DFT results

We ran DFT (r2SCAN) on a neutral Te-on-Se antisite defect (TeSe) in a sheet of SbInSeTe2 (35-atom cell) (remark: doubtful) and found that its ionization potential (IP) is 4.9 eV.

When a 2D form of antimony tribromide [C2/m] (1 layer) is calculated with HSE06@PBE, the ionization potential (IP) is 7.1 eV.

We ran DFT-PBEsol on a (001)-oriented surface of InSc2N3 [Immm] (14.4 Å film) and found that its ionization potential (IP) is 3.7 eV.

When a sheet of BP is calculated with hybrid DFT (HSE06), the ionization potential (IP) is 5.5 eV.